{"compound": "hydroxylated α-Al2O3(0001) (15.3 bridging OH/nm²)", "system": "band of the antisymmetric C-H stretch of CH3 bonded to N (the lower in wavenumber of 2 such; 2 modes per cell) at the reacting site after the step O-H* + SiMe2(NMe2)2 → O-SiMe2(NMe2)* + HNMe2, simulation cell of 1.4 nm²", "method": "PBEsol", "remark": "not checked against measurements; the product may have lower forms", "out-of-plane IR intensity per cell [km/mol]": 80}
{"compound": "polycrystalline C11b MoSi2 interconnect line with a 1 nm nonconducting liner", "system": "trench twice as deep as wide, 295 K, diffuse walls, no grain boundaries", "method": "PBEsol + a Boltzmann-Landauer line model", "remark": "not checked against measurements; some of the line model's inputs missed their lab checks", "resistance per unit length for a 12 nm wide trench [Ω/μm]": 2360}
{"compound": "fluorite-type NbH2", "space_group": "Fm-3m", "system": "r2SCAN structure", "method": "LAK + Boltzmann transport with a constant mean free path", "remark": "not checked against measurements", "transverse orbital magnetoresistance Δρ/ρ at Bλ = 100 T nm (averaged over three axes) [%]": 0.44, "transverse orbital magnetoresistance Δρ/ρ at Bλ = 1000 T nm (averaged over three axes) [%]": 14, "orbital contribution to the longitudinal magnetoresistance at Bλ = 100 T nm, averaged over x, y and z [%]": 0.11, "orbital contribution to the longitudinal magnetoresistance at Bλ = 1000 T nm, averaged over x, y and z [%]": 3.5}
{"compound": "Si (Fd-3m) with Sn on 0.463% of the Si sites (2.3×10²⁰ cm⁻³)", "system": "periodic array of neutral dopants, at the undoped r2SCAN lattice, no spin-orbit coupling", "method": "TASK on r2SCAN geometries", "remark": "not checked against measurements", "theoretical forbidden energy gap of the dopant-free host [eV]": 1.024, "theoretical HOMO–LUMO gap of the doped supercell over the sampled k-points [eV]": 1.010}
{"compound": "non-crystalline InGaZnO4 formed by cooling at 3 kelvin per picosecond", "system": "O atom (bonded to 1 In and 3 Ga at 1.85 to 2.19 Å), pristine, quenched model 7", "method": "r2SCAN with semicore states", "remark": "such values missed their lab check; a learned potential made the glass", "¹⁷O quadrupolar coupling constant C_Q [MHz]": -2.84}
{"compound": "hydroxylated (-111)-oriented monoclinic HfO2 surface with 2.3 × 10¹⁴ terminal and 2.3 × 10¹⁴ bridging OH per cm²", "system": "band of the bend of OH bonded to two Hf (the lower in wavenumber of 2 such; 2 modes per cell) at the reacting site before the step OH* + EtSH → SEt* + H2O, simulation cell of 1.3 nm²", "method": "r2SCAN+rVV10", "remark": "such values missed their lab check in r2SCAN+rVV10", "harmonic vibrational frequency of the band's lowest mode [cm⁻¹]": 923, "ω_harm (highest mode of the band) [cm⁻¹]": 943}
{"compound": "amorphous Ga2O3", "system": "Ga atom (neighbours O at 1.85, 1.92, 1.93, 1.95 and 1.97 Å; nearest metal Ga at 2.84 Å; 5.08 Å from the defect) at an O vacancy (charge +1; the missing O was bonded to 4 Ga; nearest metals Ga at 1.8 Å, Ga at 2.2 Å, Ga at 2.2 Å, Ga at 2.3 Å and Ga at 3.4 Å)", "method": "LAK on r2SCAN geometries", "remark": "not checked against measurements; a learned potential made the glass; the isotropic part lacks core polarization; this form is never the stable one in HSE06", "Ga-69 isotropic HFCC [MHz]": 59.6, "⁶⁹Ga principal HFCC (smallest in magnitude) [MHz]": 56.9, "⁶⁹Ga hyperfine principal value (intermediate in magnitude) [MHz]": 57.1, "⁶⁹Ga hyperfine principal value (largest in magnitude) [MHz]": 64.9}
{"compound": "interstitial H in amorphous In-Ga oxide (In:Ga = 1:5)", "system": "180-atom sample no. 1, Fermi level at the conduction band minimum, against ½H2", "method": "r²SCAN", "remark": "a learned potential made the glass; not checked against measurements; includes a lasting rearrangement of the glass", "energy of formation at the most favourable site as a hydroxyl group with two neighbouring trapped electrons (charge -1) [eV]": 0.70}
{"compound": "amorphous InGaZnO_x (In/Ga/Zn molar ratio 1/4/1)", "system": "O atom (neighbours Ga at 1.85 Å (which has 4 O), Ga at 1.87 Å (5 O), Ga at 2.20 Å (5 O); 2.36 Å from the defect) at interstitial H (charge 0; as H on metal; nearest metals Zn at 2.0 Å, Ga at 2.1 Å, Ga at 2.6 Å, Ga at 2.9 Å and Ga at 3.2 Å)", "method": "LAK on r2SCAN geometries", "remark": "a learned potential made the glass; this form is never the stable one in HSE06", "¹⁷O a_iso [MHz]": -21.4, "smallest-magnitude principal value of the ¹⁷O hyperfine tensor [MHz]": -10.9, "¹⁷O HFC tensor principal value of intermediate magnitude [MHz]": -11.0, "largest-magnitude principal value of the ¹⁷O hyperfine tensor [MHz]": -42.3}
{"compound": "clean (111) surface of copper", "system": "reaction Ru(EtCp)(NC4H4) → Ru(NC4H4)* + EtCp* (Ru(EtCp)(NC4H4) = (ethylcyclopentadienyl)(pyrrolyl)ruthenium), supercell area of 0.88 nm²", "method": "r2SCAN+rVV10", "remark": "this method missed its lab check on barriers; a lower, reacted state exists; crowded by its periodic images; the saddle may be that of another motion", "activation barrier relative to the adsorbed state [eV]": 2.41}
{"compound": "one excess Zn atom in hydrogenated a-SiN at 20 at.% H", "system": "charge state 0, averaged over cells", "method": "r2SCAN+rVV10 on r2SCAN geometries", "remark": "not checked against measurements; the glass is a bond-switching model; a lower path may be missing; the guest binds to a flaw of the glass in some cells", "barrier to diffuse 10 Å from its lowest-energy site [eV]": 2.33}
{"compound": "gaseous WCl4(OH)", "system": "name: tetrachloro(hydroxo)tungsten", "method": "ωB97X-D3(BJ)", "shortest center-to-ligand W-Cl distance [Å]": 2.242, "maximum centre-to-ligand W–Cl distance [Å]": 2.327, "internuclear separation R(W–O) [Å]": 1.841, "θ_min(Cl–W–Cl) [degrees]": 90, "maximum Cl-W-Cl angle [degrees]": 177, "smallest Cl–W–O valence angle [degrees]": 88}
{"compound": "WF3 on Si-terminated tetragonal WSi2(112)", "method": "rev-vdW-DF2", "remark": "some starts fell apart, so it may be short-lived", "ΔZPE_ads [eV]": 0.04, "net Bader charge of the adsorbate [e]": -1.18, "work function shift on adsorption at 1 adsorbate per 1.24 nm² [eV]": 0.46, "wavenumber of the stiffest harmonic adsorbate mode [cm⁻¹]": 627}
{"compound": "neutral B atom interacting with a neutral Cr atom in vacuum", "system": "head-on impact, CM-frame energies, lowest electronic state obtained", "method": "scalar-relativistic PBE0", "remark": "not checked against measurements", "distance of closest approach r_0 at E = 1000 eV [Å]": 0.310, "distance of closest approach r_0 at E = 3000 eV [Å]": 0.1877}
{"compound": "cubic Al", "space_group": "Fm-3m", "system": "unsupported 5.07-nm-thick nanosheet with (111) faces, made, 22-atomic-layer film with current flowing along [1-21] at 300 K", "method": "RPBE on rescaled r2SCAN geometries", "remark": "not checked against measurements", "Sharvin conductance per unit width [G₀/nm]": 80.5, "Sharvin conductance per unit cross section G_Sh/A [×10¹⁵ S/m²]": 1.21, "ballistic conductance per unit area normalised by its bulk value": 0.815, "conductivity normalised by its bulk value at the same constant τ": 0.678}
{"compound": "wurtzite Ga0.75Sc0.25N doped with 50% Al on the cation sites", "system": "fully relaxed, one Al24Sc12Ga12N48 SQS, uniform switching through the layered hexagonal (P6_3/mmc) structure", "method": "r²SCAN", "half the switched polarization along c [μC/cm²]": 119.0}
{"compound": "MoO2Cl2 adsorbed on Mo(110) precovered with 10.7 Si per nm²", "system": "1.12 nm² cell", "method": "rev-vdW-DF2", "remark": "an adsorbed state may be short-lived", "smallest bond length between Mo of the adsorbate and Si of the surface [Å]": 2.54, "smallest bond length between Cl of the adsorbate and Si of the surface [Å]": 2.19, "smallest bond length between O of the adsorbate and Si of the surface [Å]": 1.65, "longest molybdenum-chlorine bond length in the adsorbate [Å]": 2.60, "longest molybdenum-oxygen bond length in the adsorbate [Å]": 1.95}
{"compound": "bare CoSi2(111), ending in a Si-Co-Si trilayer", "system": "C atom (bonded to 3 H and Al; one of 2 alike) of intact adsorbed AlMe2(OiPr), coverage 0.91 per nm²", "method": "r2SCAN+rVV10", "remark": "at best metastable, as a reacted form is lower", "d_min(C–H) [Å]": 1.09, "maximum C–H bond length [Å]": 1.10, "C–Al bond length [Å]": 1.98, "perpendicular height above the outermost heavy atom of the adsorbate-free substrate [Å]": 3.0}
{"compound": "OH-covered Cu2O(100) (5.6 bridging OH per nm²), a model for native Cu oxide", "system": "reaction OH* + aniline → NHPh* + H2O, surface cell area 1.43 nm², p = 10 Pa", "method": "transition-state theory on optB88-vdW//r2SCAN+rVV10", "remark": "r2SCAN+rVV10 missed its lab check on sticking probabilities", "Arrhenius activation energy of the surface reaction starting from the adsorbed state at 250 °C [eV]": 0.57, "decadic logarithm of the rate coefficient in s⁻¹ for reaction out of the adsorbed state at 250 °C": 6.7, "log k_b (base 10, backward reaction, s⁻¹) at 250 °C": 6.6, "log10 of the fraction of impinging molecules that react at 250 °C": -3.0}
{"compound": "amorphous In-Ga-Zn oxide (In:Ga:Zn = 1:1:4)", "system": "Ga atom (bonded to 4 O; 3.04 Å from the defect) at interstitial H (charge -1; as a hydroxyl; nearest metals Zn at 2.5 Å, In at 2.5 Å, Zn at 2.6 Å, Zn at 2.6 Å and In at 2.7 Å)", "method": "r²SCAN", "remark": "not checked against measurements; a learned potential made the glass; it may ionize in a larger cell; metals trap two of the electrons, and in HSE06 such forms are almost never as stable as charge +1; includes a lasting rearrangement of the glass; without the cell's charged background, about 0.2 eV higher per unit of positive charge; with the core hole its sign may differ", "initial-state ΔBE(Ga 1s) vs. the Ga mean in the defect-free film [eV]": -0.26, "ΔE_B(Ga 1s, initial state) with respect to the same site in the defect-free cell [eV]": 0.03}
{"compound": "HfF4(100) slab", "system": "ligand transfer F* + B(CH3)3 → CH3* + BF(CH3)2, which hands CH3 to a top Hf atom (originally bonded to 6 F), cell area 1.52 nm²", "method": "rev-vdW-DF2//r2SCAN+rVV10", "remark": "r2SCAN+rVV10 missed its lab check on barriers", "E_a from the adsorbed state [eV]": 0.52, "transition-state energy vs. reactants at infinite separation [eV]": 0.29, "reverse reaction barrier with the products still adsorbed [eV]": 0.17, "effective activation energy E_a,eff (largest uphill climb from any state to a later one, desorption included) [eV]": 0.96}
{"compound": "reaction H2* → 2 H* on Si-terminated C49-TiSi2(021) (axes a < c < b)", "method": "r2SCAN+rVV10//rev-vdW-DF2", "remark": "the same calculation in rev-vdW-DF2 missed its lab check; DFT didn't follow the whole path", "activation energy (E_a) relative to the adsorbed reactant state [eV]": 0.16, "transition-state energy referenced to the vapour-phase reactant [eV]": 0.12}
{"compound": "pristine iridium (111) substrate", "system": "C atom (in CO; bonded to O, and to Ir of the surface; one of 2 alike) of reacted Cr(CO)6 (split into C4CrO4 (on Ir) and 2 × CO (on Ir)), 0.98 nm⁻² coverage", "method": "PBEsol ΔSCF on r2SCAN+rVV10 geometries", "remark": "its lab check passed, but had no case like this; other products may be lower", "C 1s binding energy (referenced to the Fermi level, calibrated to one measured line) [eV]": 286.15}
{"compound": "CH3F/Rh(111)", "method": "r2SCAN+rVV10//rev-vdW-DF2", "remark": "the same calculation in rev-vdW-DF2 missed its lab check; the slab's lower magnetic state isn't used", "adsorption energy E_ads (negative = bound) [eV]": -0.36, "formation energy w.r.t. CH4(g) + HF(g) + H2(g) [eV]": 0.84}
{"compound": "wurtzite GaN doped with 25% Sc on the cation sites", "system": "(0001) film, ε_xx = ε_yy = -3%, single SQS cell (Ga36Sc12N48)", "method": "r2SCAN+rVV10", "mean Z*_⊥(Ga), perpendicular to c [e]": 2.64, "mean Z*_33 of Ga (3 ∥ c) [e]": 2.78, "mean Z*_⊥(Sc), perpendicular to c [e]": 3.08, "mean Z*_33 of Sc (3 ∥ c) [e]": 3.18, "mean Z*_⊥(N), perpendicular to c [e]": -2.75, "mean Z*_33 of N (3 ∥ c) [e]": -2.88}
{"compound": "SiCl2F2(ads) → SiCl2F(ads) + F(ads) on Si-terminated NiSi2(111)", "method": "rev-vdW-DF2", "remark": "not checked against measurements", "reaction energy for separately adsorbed reactants and products [eV]": -0.72}
{"compound": "pristine (0001) facet of Ru", "system": "ordered monolayer of the sulfonic acid C18H38O3S (R-SO3H → RSO3* + ½ H2, R = octadecyl), coverage 4.54 molecules nm⁻², 2 per surface cell", "method": "optB88-vdW on rev-vdW-DF2 geometries", "remark": "this kind of calculation missed its lab check; such changes were mostly too negative; noisy by about 0.05 eV", "Φ_coated − Φ_uncoated [eV]": -2.97}
{"compound": "neutral Fe atom interacting with a second neutral Fe atom in vacuum", "system": "head-on impact, CM-frame energies, lowest electronic state obtained", "method": "scalar-relativistic MP2", "remark": "not checked against measurements; far from CCSD(T), as second order isn't enough", "distance of closest approach r_0 at E = 1 eV [Å]": 1.267, "distance of closest approach r_0 at E = 3 eV [Å]": 1.246, "distance of closest approach r_0 at E = 10 eV [Å]": 1.186, "distance of closest approach r_0 at E = 30 eV [Å]": 1.074}
{"compound": "GeSi3", "space_group": "P-4m2", "system": "Mo on Ge's site, an ordered alloy", "method": "r2SCAN with HSE06 band edges", "remark": "a charge may not be stable; a further charge may be stable; this method missed its lab check", "highest stable charge state [e]": 0.00, "lowest charge state that is stable [e]": -1}
{"compound": "N on O's site in amorphous In-Ga-Zn oxide (In:Ga:Zn = 2:1:3)", "system": "at an O site originally bonded to Zn at 1.94 Å, Zn at 1.97 Å, In at 2.12 Å, In at 2.27 Å", "method": "DD-PBE0", "remark": "a learned potential made the glass; not checked against measurements, and a related check on crystals missed; one site in one model", "transition level ε(+1/-1) measured down from the CBM [eV]": 1.13, "transition level ε(+1/-1) measured from the VBM [eV]": 1.88}
{"compound": "amorphous InGaZnO_x (In/Ga/Zn molar ratio 2/1/1)", "system": "O atom (bonded to 3 In; 3.97 Å from the defect) at interstitial H (charge -1; as a hydroxyl; nearest metals In at 2.5 Å, Zn at 2.5 Å, In at 2.6 Å, In at 2.6 Å and Zn at 2.7 Å)", "method": "r²SCAN", "remark": "not checked against measurements; a learned potential made the glass; metals trap two of the electrons, and in HSE06 such forms are almost never as stable as charge +1; without the cell's charged background, about 0.2 eV higher per unit of positive charge; with the core hole its sign may differ", "initial-state ΔBE(O 1s) vs. the O mean in the defect-free film [eV]": -0.06, "ΔE_B(O 1s, initial state) with respect to the same site in the defect-free cell [eV]": -0.13}
{"compound": "stack of α-In2Se3 (fourfold side down), α-In2Se3 (fourfold side down) and α-In2Se3 (fourfold side up) (bottom to top) in AbBcA CbBaC AcBbA stacking", "system": "stacking listed bottom to top, anions in uppercase", "method": "LDA", "remark": "not checked against measurements; rough, as the gap is nearly or fully closed; a negative gap means that bands overlap", "theoretical bandgap energy [eV]": -0.1}